optB88-vdW//r²SCAN+rVV10 predicts that MoO2Cl2 adsorbed on a full inhibitor layer of methanethiol (bound by MeSH + OH* → CH3S* + H2O; 4.5 per nm²), less one molecule per cell, on amorphous Al2O3 film surface with an areal OH density of 7.2/nm² (in-plane cell area 1.11 nm²) (remark: not checked against measurements; includes a rearrangement of the surface; one patch of a glass that a learned potential made; the slab has a lower form) has a molecular adsorption energy (negative if bound) of -1.37 eV. optB88-vdW//rev-vdW-DF2 gives SiCl(CH3)3 adsorbed on Ni(111) (remark: the same calculation in rev-vdW-DF2 missed its lab check) an adsorbate binding energy (negative = attractive) of -0.68 eV and a formation energy w.r.t. CH4(g) + SiH4(g) + HCl(g) + H2(g) of -1.06 eV. harmonic transition-state theory on rev-vdW-DF2 gives the reaction SiFI3(a) → SiI3(a) + F(a) on PtSi(011), Si termination, b < a < c axis convention (remark: this method missed its lab check on barriers; a pose with a barely broken bond is lower; the path may rise further; only an estimate, as no saddle converged; further bonds break past the saddle) a lg(k_fwd/s⁻¹) at 200 °C of 11.4, a lg(k_fwd/s⁻¹) at 300 °C of 11.6, a lg(k_fwd/s⁻¹) at 400 °C of 11.8 and a log10 of the reverse reaction rate per site in s⁻¹ at unit coverages and 300 °C of -1.5. HSE06-D3(BJ)//r²SCAN+rVV10 with a ωB97M-V cluster correction gives the etch step H(g) → H (on its neighbour Ge), with the surface's Ge-Ge parted (the first reaction of H• near the Ge-Ge back bond of (*Ge)2GeCl2; once the site has reacted with 1 Cl2) on (2×1) Ge(100) with Cl on every dimer atom, one each (1.28 nm² slab cell) (remark: r2SCAN+rVV10 missed its lab check on barriers; a lower path may exist; another bond may react more easily; includes the strain of a crowded layer; semilocal DFT tends to lower or remove radicals' barriers; the saddle may be that of another motion) an E(TS) − E(adsorbed state) of 0.08 eV, a saddle-point energy relative to the separated reactants of 0.08 eV, an activation energy of the reverse reaction of 1.14 eV and an overall activation energy, taken as the largest climb from any state to a later one of 0.08 eV. r²SCAN+rVV10 gives MoO2Br2 adsorbed on a full inhibitor layer of acetylacetone (enol) (bound by Hacac + NH2* → C5H7O2* + NH3; 3.4 per nm²) on a-Si3N4 with 4.3 NH2/nm² and 4.3 NH/nm² (in-plane cell area 1.16 nm²) (remark: one patch of a glass that a learned potential made; the slab has a lower form) a nearest-neighbor distance from the molecule's Mo to inhibitor O of 2.14 Å, an elevation of the precursor's Mo above the highest non-hydrogen atom of the undisturbed layer of 0.8 Å and a net QTAIM (Bader) charge of the adsorbed species of -0.16 e. r²SCAN+rVV10 predicts that a ferroelectric o-phase (Pca21) ZrO2 (001) layer between two grounded Re (0001) contacts (8 cation planes thick, hcp Re strained to fit the film, abrupt single-domain model, polarization counted from cubic fluorite, at the interface that the polarization points away from) (remark: not checked against measurements; the electrode is strained by up to 6.0%) has a distance between the film's outermost cation plane and the first electrode plane of 2.74 Å, a buckling of the first electrode layer of 0.04 Å, a net Bader charge on the half of the electrode adjacent to the interface of 2.84 e/nm², an average Bader charge of the film's outermost O atoms of -1.19 e and a Δz_max of the film's O beyond its outermost cations of 1.35 Å. LDA gives polar orthorhombic (Pca21) Hf0.5Zr0.5O2 with La on 12.5% of the cation sites, Si on 6.25% of the cation sites and compensating vacancies on 3.12% of the O sites (stress-free, one quasi-random Hf13Zr13La4Si2O62 cell) (remark: not checked against measurements) a cell parameter a of 5.280 Å, a unit-cell edge b of 5.064 Å and a c lattice parameter of 5.078 Å. CCSD(T)//ωB97X-D3(BJ) gives the gas-phase reaction e + CHFBr → CHF + Br⁺ + 2e (remark: not checked against measurements) a 0 K thermochemical threshold energy of 14.34 eV. PBEsol ΔSCF on HSE06 geometries gives a Si atom (bonded to 1 H at 1.49 Å and 3 Si at 2.36 to 2.39 Å; bonded to the added H; 2.5 Å into the Si from the interface) at a regular Si-Si bond with added 2 H (charge 0; 1.3 Å into the Si from the interface) in a stack of model structure 2 for the SiO2-on-Si(001) system (remark: atoms' shifts narrowly missed their lab check; one small model of the interface; atoms move off their sites; the named bond stays whole, and another breaks; the frozen core made Si's shifts 12% too large in test molecules) a Si 2p chemical shift relative to the same atom in the absence of the defect of 0.06 eV, an initial-state contribution to the Si 2p core-level shift relative to the same atom without the defect of -0.12 eV and a final-state relaxation contribution to the Si 2p BE shift vs. the same atom with no defect of 0.18 eV. CCSD(T)//ωB97X-D3(BJ) gives the gas-phase ion-pair formation e⁻ + GaCl(NMe3) → GaCl⁻ + NMe3⁺ + e⁻ (remark: not checked against measurements) a 0 K thermochemical threshold energy of 8.23 eV. HSE06 on r²SCAN geometries predicts that a Ga atom (neighbours O at 1.82, 1.83, 1.84 and 1.88 Å; nearest metal Zn at 2.99 Å; 4.72 Å from the defect) at an O vacancy (charge +1; the missing O was bonded to 3 Ga; nearest metals Ga at 1.8 Å, Ga at 2.0 Å, Ga at 2.1 Å, Zn at 3.3 Å and Zn at 3.6 Å) in amorphous Ga-Zn-O with Ga:Zn = 1:1 (remark: not checked against measurements; a learned potential made the glass; this method's Ga and In couplings were 30 to 70% too small in two measured radicals; the isotropic part lacks core polarization; this form is never the stable one in HSE06) has an isotropic average Tr(A)/3 of the ⁶⁹Ga hyperfine tensor of 61.6 MHz, a ⁶⁹Ga hyperfine tensor principal component with the smallest absolute value of 59.0 MHz, a principal ⁶⁹Ga HFCC (middle in magnitude) of 59.2 MHz and a principal ⁶⁹Ga HFCC (largest in magnitude) of 66.5 MHz. transition-state theory on r²SCAN+rVV10 predicts that the reaction Ru(tmm)(CO)3 → C7H5O3Ru* + H* (by C-H scission; Ru(tmm)(CO)3 = tricarbonyl(trimethylenemethane)ruthenium) at a full inhibitor layer of acetylacetone (enol) (bound by Hacac → C5H7O2* + ½ H2; 2.7 per nm²), less one molecule per cell, on bare Co(0001) (1.47 nm² cell, gas at 10 Pa) (remark: not checked against measurements; an unconfirmed saddle; no path to this product was searched; the inhibitors move aside, over an unknown barrier; with estimated vibrations) has a log10 of the back-reaction rate constant in s⁻¹ at 250 °C of 9.1. PBEsol gives polar orthorhombic (Pca21) HfO2 with Ni on 3.12% of the cation sites and compensating vacancies on 1.56% of the O sites (stress-free, one quasi-random Hf31NiO63 cell, lowest unconstrained path found for polarization reversal in 32 formula units) (remark: not checked against measurements) an energy barrier for polarization reversal of 57.4 meV per formula unit. HSE06-D3(BJ)//r²SCAN+rVV10 gives the etch step *GeF2 + HF(g) → *GeF2-F + H (on 1 O) (HF splitting its H-F bond) on fluorinated rutile GeO2(110), with 5.6 terminal F and 5.6 bridging F per nm² (at a site with one Ge that starts bonded to O at 1.84, O at 1.84, O at 1.86, O at 1.86, F at 1.92 and F at 1.92 Å, 1.07 nm² cell) (remark: not checked against measurements; other bonds change too; sensitive to the slab's thickness; the product isn't quite the equation's) a product energy minus the sum of the isolated reactant energies of 1.29 eV. ωB97M-V//ωB97X-D3(BJ) gives gaseous RhCp(PH3) (name: (cyclopentadienyl)(phosphine)rhodium) (remark: not checked against measurements) a vertical detachment energy of the anion of 1.20 eV. r²SCAN+rVV10 gives an unsupported 8-cation-layer (101) slab cleaved from ferroelectric o-HfO2 (Pca21) (polar along c, each face carrying 1 × 2 F in place of 1 O per 36 Å²) (remark: not checked against measurements; it may have no barrier to the lower form; only metastable) a relative change in interlayer spacing from the bulk value for cation layers 7 and 8 (layer 1 at the positive face of the polarisation) of -7.8 %. r²SCAN+rVV10 on rescaled rev-vdW-DF2 geometries gives a single Cu-for-Co substitution 0.2 Å under the mixed Al–Co termination of CoAl(110) (remark: the same calculation in rev-vdW-DF2 missed its lab check on pure metals; the slab may have a lower magnetic state) a substitution energy of Cu for Co relative to solid Cu and ferromagnetic bulk Co of -0.27 eV and an impurity segregation energy, E(this site) − E(same site type 4.1 Å deep) of -1.23 eV. PBE0-D3(BJ) predicts that the gas-phase reaction [SnCl4]2 → 2 SnCl4 (remark: the dimer is a loose pair) has a dissociation enthalpy (T = 298 K) of 14.7 kJ mol⁻¹ and an entropy of reaction, ΔS_rxn (T = 298 K, P = 1 bar) of 134 J/(mol K). rev-vdW-DF2 on r²SCAN+rVV10 geometries predicts that one Ar atom in vitreous TiO2 (remark: not checked against measurements; a learned potential made the glass) has an E_sol (most stable site, vs. free gas, < 0 if bound, median of 5 cells) of 1.21 eV. HSE06 predicts that interstitial gold in monoclinic ZrO2 (space group P21/c) (remark: this charge state isn't settled) has a minimum Au–O interatomic distance in charge state -2 of 2.25 Å and a minimum Au–O interatomic distance in charge state -3 of 2.30 Å. r2SCAN predicts that vacancy-compensated Y-doped HfO2 (monoclinic, P21/c) with 6.25% Y on cation sites and 1.56% vacancies on O sites (in-plane cell vectors of the polar phase's (001) plane scaled by -1% biaxial strain, own orientation of lowest energy, one special quasi-random Hf30Y2O63 cell) (remark: not checked against measurements) has a computed energy gap (counting any defect levels) of 4.12 eV. B2GP-PLYP-D3(BJ)//ωB97X-D3(BJ) predicts that the gas-phase dissociative ionization e⁻ + HfCp(OH)3 → HfCp(OH)2 + OH⁺ + 2 e⁻ (remark: not checked against measurements) has a 0 K thermochemical threshold energy of 18.31 eV. DD-r²SCAN gives interstitial hydrogen neighboring a tin monovacancy in rutile SnO2 (lowest-energy configuration for each charge state) (remark: not checked against measurements) a lowest diagonal component of the elastic dipole tensor in its principal axes, for charge state -3 and a Fermi level at the valence band edge (positive if it swells the crystal) of 5.7 eV, a middle eigenvalue of the elastic dipole tensor, charge state -3, EF at the valence band maximum (positive for lattice expansion) of 10.5 eV and a P1 in the -3 charge state for EF = Ev (elastic dipole principal values ordered P1 ≥ P2 ≥ P3, positive for dilatation of the crystal) of 13.2 eV. rev-vdW-DF2 gives SiHCl3(ads) on hex. MoSi2(10-11) (Si-term.) (remark: this method missed its lab check) an adsorbate binding energy (negative = attractive) of -0.41 eV and a formation energy w.r.t. HCl(g) + SiH4(g) + H2(g) of -2.83 eV. B2GP-PLYP-D3(BJ)//ωB97X-D3(BJ) gives the gas-phase dissociation Ir(C5Me5)(C2H4) → Ir(C2H4) + C5Me5 (remark: not checked against measurements) a bond strength (BDE, 0 K) of 4.40 eV. one-shot HSE06 on r²SCAN+rVV10 orbitals and geometries predicts that an unsupported 3-cation-layer (111) slab cleaved from ferroelectric o-Hf0.5Zr0.5O2 (Pca21) (Ps along c, interleaved Hf and Zr atomic layers, nothing adsorbed) (remark: not checked against measurements) has an E(parent bulk) − E(monoclinic P21/c bulk) of 66.1 meV per cation. r²SCAN+rVV10 gives free-standing monolayer 1H-MoS2 with a 21.8°, S-S-bonded 5-7 tilt boundary and one adsorbed Ag atom (relaxed adsorption geometry) a net Bader charge of Ag of 0.59 e and a nearest-neighbour Ag–S distance of 2.53 Å. PBEsol predicts that C randomly substituted for Si in NiSi2 (space group Fm-3m) (5.8 defects per 100 lattice sites, i.e. 9% of the Si sublattice) (remark: many defects may have changed form on relaxing) has an RMS atomic displacement from lattice sites of 0.31 Å and a largest principal strain against the perfect crystal at equal volume (in any cell, uncertain by up to 2 points) of 2.0 %. PBEsol + Boltzmann transport predicts that C14 ScOs2 (remark: the same calculation in r2SCAN missed its lab check; the mean free path is too short for Boltzmann transport to be reliable) has a phonon-limited electrical resistivity along a at 373 K of 112 μΩ-cm, a ρph along the c axis at 373 K of 39.8 μΩ-cm and an orientationally averaged phonon-limited resistivity at 373 K of 69.8 μΩ-cm. scalar-relativistic CCSD(T) gives a free pair of neutral beryllium and antimony atoms (lowest potential curve found, separated-atom asymptote set to zero) (remark: not checked against measurements) an energy relative to the separated atoms at R = 0.125 Å of 9321.3 eV, an energy relative to the separated atoms at R = 0.15 Å of 6804.7 eV, an energy relative to the separated atoms at R = 0.2 Å of 4034.9 eV, an energy relative to the separated atoms at R = 0.25 Å of 2555.9 eV, an energy relative to the separated atoms at R = 0.3 Å of 1686.9 eV and an energy relative to the separated atoms at R = 0.35 Å of 1161.1 eV. HSE06-D3(BJ)//r²SCAN+rVV10 predicts that MoO2Cl2 adsorbed on a full inhibitor layer of aniline (bound by aniline + OH* → C6H6N* + H2O; 3.9 per nm²), less one molecule per cell, on amorphous Ta2O5 film surface with an areal OH density of 4.7/nm² (in-plane cell area 1.27 nm²) (remark: not checked against measurements; one patch of a glass that a learned potential made; the slab has a lower form) has a molecular adsorption energy (negative if bound) of -0.76 eV. rev-vdW-DF2 predicts that the (111) surface of NiSi (space group Pnma) (outer planes as cut: Si/Ni/Si2/Ni at depths of 0.0/0.2/0.4/0.6 Å, axes: 5.2 × 3.4 × 5.6 Å) (remark: not checked against measurements) has a γ_surf (at mid-range chemical potentials) of 1.77 J/m^2, a γ_surf (Si-poor limit) of 1.85 J/m^2 and a γ_surf (Si-rich limit) of 1.70 J/m^2.